trigonal Ag₃CdMg₂ [P3̄m1]
functional: GGA-PBEsol
remark: doubtful: it includes the strain energy of another functional's geometry
mixing energy relative to MgAg and CdAg in the Pm3̄m structure: -18.18 meV/atom

trigonal Ag₃Cd₂Mg [P3̄m1]
functional: GGA-PBEsol
remark: doubtful: it includes the strain energy of another functional's geometry
mixing energy relative to MgAg and CdAg in the Pm3̄m structure: -16.19 meV/atom